Simulation summary

Crystal, Case, Method, Remark, Nuclear quadrupole coupling constant C_Q of ¹⁷O [MHz], Quadrupole asymmetry parameter η
"InGaZnO4 (amorphous, quench rate = 270 K/ps)", "O atom (neighbours Ga at 1.84 Å (which has 4 O), Zn at 1.94 Å (4 O), In at 2.06 Å (5 O); 2.64 Å from the defect) at an O vacancy holding one H (charge +1; as H on metal; the missing O was bonded to 1 In and 3 Zn; nearest metals Zn at 1.9 Å, Zn at 1.9 Å, Zn at 2.3 Å, In at 2.4 Å and Ga at 3.6 Å)", HSE06 on r2SCAN geometries, such values missed their lab check; a learned potential made the glass, 6.64, 0.42